{"compound": "monoclinic TaV2N", "space_group": "C2/m", "system": "(001) slab, film 5.6 angstroms in thickness", "method": "DFT-PBEsol", "magnetic moment per atom [μB/atom]": 0.35}
{"compound": "rhombohedral Sc6ReO12", "space_group": "R-3", "system": "(10-11) slab, film 11.7 angstroms in thickness", "method": "hybrid DFT (HSE06)", "magnetic moment per atom [μB/atom]": 0.05}